First-principles data

TASK run on C_i near SiO2 on polar-face 4H-SiC (model 3), 0.6 Å into the amorphous SiO2 from interface 2, the C face, (000-1), of 4H-SiC against SiO2, bonded to 1 C + 1 O at charge +2, bonded to 1 C + 1 H + 2 Si at charge -2 (remark: one site in one model; includes a wider rearrangement of the stack; the defect moves or rebonds away from this site; not converged with the cell's size; the same calculation in HSE06 missed its lab check) finished: E(+2/+1) − EV in terms of the 4H-SiC valence band edge = 0.38 eV, E(+1/0) − EV in terms of the 4H-SiC valence band edge = 0.81 eV
r²SCAN run on missing O atom near the interface of Al2O3 with 4H-SiC(0001), 0.8 Å deep in amorphous Al2O3 measured from interface 1, Al2O3 on the (0001) Si face of 4H-SiC (remark: one site in one model; a metastable level in HSE06; a lower structure may be missing; the same calculation in HSE06 missed its lab check) finished: E(+2/+1) − EV in terms of the 4H-SiC valence band edge = 0.66 eV